Q: What does PBEsol give for a single Pb adatom on Mo(110) (remark: the same calculation in r2SCAN+rVV10 missed its lab check on barriers)?
A: The activation energy for adatom hopping along the easiest direction is 0.303 eV.

Q: What does RPBE give for a single Ta adatom on Rh(111) under 3% of biaxial tension (remark: not checked against measurements)?
A: The activation energy for adatom hopping along the easiest direction is 0.376 eV.